{"compound": "Ti2VC (11-20) surface", "space_group": "P63/mmc", "system": "d_slab = 5.9 Å", "method": "r2SCAN+rVV10", "work function [eV]": 3.28}